{"compound": "OH overlayer on Al-terminated D023-ZrAl3(110)", "system": "supercell area of 1.47 nm²", "method": "optB88-vdW//rev-vdW-DF2", "remark": "not checked against measurements; the surface itself rearranges; lies above a mixture of thinner and denser layers in rev-vdW-DF2", "average formation energy per adsorbate at a coverage of 8.2 nm⁻², relative to gas-phase H2O and H2 [eV]": -1.58}
{"compound": "adsorbed CH3C on the (100) surface of rhodium", "system": "supercell area of 1.16 nm²", "method": "r2SCAN+rVV10//rev-vdW-DF2", "average formation energy per adsorbate at a coverage of 0.9 nm⁻², relative to gas-phase CH4 and H2 [eV]": 0.79, "average formation energy per adsorbate at a coverage of 3.4 nm⁻², relative to gas-phase CH4 and H2 [eV]": 0.82, "average formation energy per adsorbate at a coverage of 5.2 nm⁻², relative to gas-phase CH4 and H2 [eV]": 0.87, "average formation energy per adsorbate at a coverage of 6.9 nm⁻², relative to gas-phase CH4 and H2 [eV]": 0.93, "average formation energy per adsorbate at a coverage of 7.7 nm⁻², relative to gas-phase CH4 and H2 [eV]": 1.10, "average formation energy per adsorbate at a coverage of 8.6 nm⁻², relative to gas-phase CH4 and H2 [eV]": 1.26}
{"compound": "an adlayer of atomic H on Al/Cu-terminated η2-CuAl(001) (axes b < c < a)", "system": "1.23 nm² cell", "method": "r2SCAN+rVV10//rev-vdW-DF2", "remark": "not checked against measurements", "mean reaction energy per adsorbate for forming the adlayer from H2(g), at 0.8 nm⁻² [eV]": -0.19, "mean reaction energy per adsorbate for forming the adlayer from H2(g), at 4.1 nm⁻² [eV]": -0.08, "mean reaction energy per adsorbate for forming the adlayer from H2(g), at 6.5 nm⁻² [eV]": -0.04, "mean reaction energy per adsorbate for forming the adlayer from H2(g), at 8.1 nm⁻² [eV]": -0.03}
{"compound": "acac-covered Pt(111)", "system": "1.29 nm² cell, acac: acetylacetonate", "method": "r2SCAN+rVV10//rev-vdW-DF2", "remark": "not checked against measurements; at best metastable in rev-vdW-DF2", "mean formation energy per adsorbate at 6.2 per nm², referenced to CH4(g), H2O(g) and H2(g) [eV]": 6.48}